First-principles data

Task: estimate the r2SCAN with semicore states result for the 36 In atoms in In-Ga-O in the amorphous phase (In:Ga at. ratio 1:1) (defect-free, quenched sample 6) (remark: such values missed their lab check, which had only other elements; a learned potential made the glass).
Answer: absolute indium-115 quadrupolar coupling C_Q averaged over all indium atoms 236 MHz, average absolute ¹¹⁵In NQCC (C_Q) across the 19 sites bonded to 5 O atoms 245 MHz and average absolute ¹¹⁵In NQCC (C_Q) across the 15 sites bonded to 6 O atoms 218 MHz